{"formula": "an O vacancy in amorphous InGaZnO4 (cooled at 3 K/ps)", "case": "mean over sites", "xc": "HSE06 + transition-state theory with r2SCAN prefactors", "remark": "a learned potential made the glass; not checked against measurements", "log10 of the lowest-barrier hop's rate per second (charge +2, the vacancy moves, at 100 °C)": 3.0, "log10 of the lowest-barrier hop's rate per second (charge +2, the vacancy moves, at 250 °C)": 5.9}